[HSE06+BSE] MgZnO2 (space group P3m1, #156), 1:1 superlattice: refractive index at 589 nm with excitons = 1.965